First-principles data

Compound & System & Method & Remark & Result \\
\hline
the reaction CH3CH(CH3)OH* → CH3CH(CH3)O* + H* on Ir(111) precovered with 7.8 CO per nm² & 1.03 nm² cell & RPBE//rev-vdW-DF2 & the layer rearranges into a higher form than its reference, and a lower one may exist; the reactant is unbound in this method, so this means little & E$_{TS}$ − E$_{IS}$, with the adsorbed reactant as initial state 0.99 eV \\
reaction Rh(EtCp)(cod)* → Rh(EtCp)* + cod* on Rh(211) & cod: 1,5-cyclooctadiene & rev-vdW-DF2 & this method missed its lab check; an adsorbate's ring lies on the surface, and has nearly left its metal; the barrier may be far too high, as the path may not begin at the reactant's lowest pose; DFT didn't follow the whole path & E$_{TS}$ − E$_{IS}$, with the adsorbed reactant as initial state 0.43 eV \\
step Ru(acac)3* → Ru(CH$_{3}$C(O)CHC(CH$_{2}$)O)(acac)2* + H* on the (0001) face of ruthenium precovered by 23.9 B atoms per nm² & 1.59 nm² cell, acac: acetylacetonate & r2SCAN+rVV10//rev-vdW-DF2 & the same calculation in rev-vdW-DF2 missed its lab check on clean surfaces' barriers; the surface itself rearranges; the layer rearranges into a lower form than its reference; the search may have missed a lower arrangement of the layer & E$_{TS}$ − E$_{IS}$, with the adsorbed reactant as initial state 1.35 eV; E$_{TS}$ relative to the gas-phase reactant -0.64 eV; transition-state destabilization relative to the clean surface, both energies referenced to the gas (positive = less stable) 3.10 eV \\
the reaction Ni(CH2CHCH2)(Cp)* → Ni(Cp)* + CH2CHCH2* on Al/Ni-terminated NiAl(110) precovered with 5.3 CH3 per nm² & 0.94 nm² cell & optB88-vdW//rev-vdW-DF2 & the same calculation in rev-vdW-DF2 missed its lab check on clean surfaces' barriers; DFT didn't follow the whole path & E$_{TS}$ − E$_{IS}$, with the adsorbed reactant as initial state 1.11 eV; E$_{TS}$ relative to the gas-phase reactant 0.25 eV \\
the reaction CH2CHCHC* → CHCHCHC* + H* on Al/Ru-terminated RuAl(110) & - & RPBE//rev-vdW-DF2 & - & E$_{TS}$ − E$_{IS}$, with the adsorbed reactant as initial state 0.36 eV \\
cleavage of SiH$_{3}$N(CH$_{3}$)$_{2}$* into SiH$_{2}$N(CH$_{3}$)$_{2}$* + H* on a tetragonal MoSi$_{2}$(112) slab terminated by Si and pre-covered by 2.4 (CH$_{3}$)$_{3}$CN per nm² & A = 1.65 nm² & optB88-vdW//rev-vdW-DF2 & the same calculation in rev-vdW-DF2 missed its lab check on clean surfaces' barriers & E$_{TS}$ − E$_{IS}$, with the adsorbed reactant as initial state 1.23 eV; E$_{TS}$ relative to the gas-phase reactant 0.71 eV \\
Co(CO)$_{3}$(NO)* → Co(CO)$_{3}$* + NO* step on Si-terminated CoSi$_{2}$(111) already holding 5.4 CH$_{3}$* per nm² & A = 1.12 nm² & rev-vdW-DF2 & this method missed its lab check on clean surfaces' barriers; the surface itself rearranges & E$_{TS}$ − E$_{IS}$, with the adsorbed reactant as initial state 0.39 eV \\
bond-breaking step that turns adsorbed CH$_{3}$C(CH$_{2}$)CH$_{3}$ into adsorbed CH$_{3}$C(CH$_{2}$)CH$_{2}$ plus hydrogen adatom on Hf/N-terminated HfN(100) & - & RPBE//rev-vdW-DF2 & - & E$_{TS}$ − E$_{IS}$, with the adsorbed reactant as initial state 1.02 eV; E$_{TS}$ relative to the gas-phase reactant 0.99 eV \\
hydrogen loss from adsorbed CH$_{3}$CCH$_{3}$ (CH$_{3}$CCH$_{3}$* → CH$_{3}$CCH$_{2}$* + H*) on the Ni/Si-terminated NiSi(010) slab with bulk axes b < a < c & - & rev-vdW-DF2 & this method missed its lab check; the barrier may be too low, as DFT didn't follow the whole path & E$_{TS}$ − E$_{IS}$, with the adsorbed reactant as initial state 0.92 eV \\
CH$_{3}$CH$_{2}$OH* dissociation to CH$_{3}$CHOH* and H* on the Mo(110) surface at a Cp precoverage of 2.3 nm⁻² & A = 1.75 nm² & RPBE//rev-vdW-DF2 & the reactant is unbound in this method, so this means little & E$_{TS}$ − E$_{IS}$, with the adsorbed reactant as initial state 0.99 eV \\
the reaction Cu(hfac)(vtms)* → Cu(hfac)* + vtms* on Al/Cu-terminated θ-CuAl2(101) & hfac: hexafluoroacetylacetonate, vtms: vinyltrimethylsilane, SiC5H12 & rev-vdW-DF2 & this method missed its lab check & E$_{TS}$ − E$_{IS}$, with the adsorbed reactant as initial state 0.24 eV; E$_{TS}$ relative to the gas-phase reactant -1.91 eV \\